the conversion of adsorbed 1,3-cyclohexadiene into cyclo[CH2CHCHCHCHCH]* and H* on Ir(111) precovered with 2.9 CH2CHCH2/nm² (1.03 nm² cell, chd: 1,3-cyclohexadiene) was studied in harmonic transition-state theory on rev-vdW-DF2 (remark: this method missed its lab check on clean surfaces' barriers; the layer rearranges into a higher form than its reference, and a lower one may exist; any barrier to entering the layer is left out; may be too fast, as any rise to the separated fragments isn't counted), where its log10 of the probability of reaction per impinging gas molecule at 300 °C, provided the layer does not block it equals 0.0. Within harmonic transition-state theory on r²SCAN+rVV10//rev-vdW-DF2, the reaction HCOOH* → HCO* + OH* on Ru(10-15) precovered with 1.8 (Cp) per nm² (1.69 nm² cell) (remark: the same calculation in rev-vdW-DF2 missed its lab check on clean surfaces' barriers; any barrier to entering the layer is left out) is found to have a log10 of the probability of reaction per impinging gas molecule at 300 °C, provided the layer does not block it of 0.0. Within harmonic transition-state theory on optB88-vdW//rev-vdW-DF2, the decomposition of SiH2Cl2* to SiHCl2* + H* over Co/Si-terminated CoSi(100) in the presence of preadsorbed atomic chlorine (8.5 atoms/nm²) (1.17 nm² surface supercell) (remark: the same calculation in rev-vdW-DF2 missed its lab check on clean surfaces' barriers; the surface itself rearranges; getting through the layer probably has a higher barrier) is found to have a log10 of the probability of reaction per impinging gas molecule at 300 °C, provided the layer does not block it of -10.9. HI* → H* + I* on N(CH3)2-precovered Mo(110) (4.5 N(CH3)2/nm²) (1.12 nm² surface supercell) was studied in harmonic transition-state theory on rev-vdW-DF2 (remark: this method missed its lab check on clean surfaces' barriers; the layer rearranges into a higher form than its reference, and a lower one may exist; any barrier to entering the layer is left out; the saddle is mainly another motion than the bond's breaking), where its log10 of the probability of reaction per impinging gas molecule at 300 °C, provided the layer does not block it equals -0.7. Within harmonic transition-state theory on r²SCAN+rVV10//rev-vdW-DF2, the reaction SiH3CH3* → CH3* + SiH3* on Si-terminated tetragonal MoSi2(112) precovered with 6.5 Br per nm² (1.24 nm² cell) (remark: the same calculation in rev-vdW-DF2 missed its lab check on clean surfaces' barriers; the layer has a lower arrangement that the search missed; the surface itself rearranges; the layer rearranges into a higher form than its reference, and a lower one may exist) is found to have a log10 of the probability of reaction per impinging gas molecule at 300 °C, provided the layer does not block it of -23.6. the reaction Rh(MeCp)(chd)* → Rh(cyclo[CH2CHCHCHCHCH])(MeCp)* + H* on Rh(111) precovered with 1.3 (MeCp) per nm² (1.57 nm² cell, chd: 1,3-cyclohexadiene) was studied in harmonic transition-state theory on rev-vdW-DF2 (remark: this method missed its lab check on clean surfaces' barriers; any barrier to entering the layer is left out; may be too fast, as any rise to the separated fragments isn't counted), where its log10 of the probability of reaction per impinging gas molecule at 300 °C, provided the layer does not block it equals -0.4.